(100)-oriented AgAl5 surface (C2/m, no. 12), d_slab = 14.1 Å by DFT (PBEsol) (remark: doubtful) → mean density of states in a window of roughly ±0.2 eV centred on EF 0.384 states/eV per atom
(111)-oriented L12 trinickel aluminide surface, d_slab = 4.1 Å by DFT (PBEsol) → mean density of states in a window of roughly ±0.2 eV centred on EF 1.221 states/eV per atom, spin polarization near the Fermi level -58.94 %, largest local spin magnetic moment μ_spin 0.358 μB
(001)-oriented tantalum disilicide surface (I4/mmm, no. 139), d_slab = 16.3 Å by revPBE → mean density of states in a window of roughly ±0.2 eV centred on EF 0.292 states/eV per atom
Sn2Si2Ge3C (Cm), (010) surface, 3.9 Å film by DFT (PBEsol) (remark: doubtful) → mean density of states in a window of roughly ±0.2 eV centred on EF 0.449 states/eV per atom
(100)-oriented WIrO4 surface (Cmmm, no. 65), d_slab = 9.9 Å by DFT (PBE) → mean density of states in a window of roughly ±0.2 eV centred on EF 0.622 states/eV per atom
FeNi3B4 (Amm2), (010) surface, 7.1 Å film by DFT (PBEsol) → mean density of states in a window of roughly ±0.2 eV centred on EF 0.439 states/eV per atom, spin polarization near the Fermi level -7.47 %, largest local spin magnetic moment μ_spin 1.560 μB
PtAu (R-3m), (11-20) surface, 7.0 Å film by DFT (PBEsol) → mean density of states in a window of roughly ±0.2 eV centred on EF 0.906 states/eV per atom
ZrGa2-type TiAl2 by DFT (PBE) → mean density of states in a window of roughly ±0.2 eV centred on EF 0.448 states/eV per atom
(11-20)-oriented hcp yttrium surface (P6_3/mmc, no. 194), d_slab = 9.0 Å by DFT (PBEsol) → mean density of states in a window of roughly ±0.2 eV centred on EF 1.950 states/eV per atom
Mg3Cd, thin (111)-oriented layer, ≈8 Å thick, Cd → Bi substitution at the outermost Cd sites by PBE+D3 (remark: doubtful) → mean density of states in a window of roughly ±0.2 eV centred on EF 0.337 states/eV per atom
(11-20)-oriented AuPdSn2 surface (P-3m1, no. 164), d_slab = 4.2 Å by DFT (PBEsol) → mean density of states in a window of roughly ±0.2 eV centred on EF 0.400 states/eV per atom
(001)-oriented orthorhombic dinickel silicide surface, d_slab = 7.0 Å by DFT (PBEsol) → mean density of states in a window of roughly ±0.2 eV centred on EF 0.498 states/eV per atom